DFT results

With DFT (r2SCAN), we obtain for an O atom (bonded to 1 In and 2 Ga; 3.26 Å from the defect) at interstitial H (charge +1; as a hydroxyl; nearest metals Ga at 2.5 Å, In at 2.6 Å, In at 2.8 Å, Zn at 2.8 Å and Ga at 2.8 Å) in a-InGaZnO4 (remark: such values missed their lab check; a learned potential made the glass) a ¹⁷O C_Q of -3.54 MHz and an asymmetry parameter η of the electric field gradient tensor of 0.83. With DFT (r2SCAN), we obtain for an O atom (bonded to 1 In and 2 Ga at 1.82 to 2.25 Å) in amorphous indium gallium zinc oxide with an atomic ratio of In:Ga:Zn = 2:2:1 (defect-free, melt-quenched sample 4) (remark: such values missed their lab check; a learned potential made the glass) a ¹⁷O C_Q of 6.08 MHz and an asymmetry parameter η of the electric field gradient tensor of 0.42. Calculations on an O atom (bonded to 4 Zn; 3.00 Å from the defect) at an O vacancy holding one H (charge +1; as H on metal; the missing O was bonded to 1 In and 4 Zn; nearest metals Zn at 1.8 Å, Zn at 2.2 Å, In at 2.2 Å, Zn at 2.6 Å and Zn at 2.7 Å) in amorphous InZnO_x (In/Zn = 1/5) with LAK on r2SCAN geometries (remark: such values missed their lab check; a learned potential made the glass) yield a ¹⁷O C_Q of 3.08 MHz.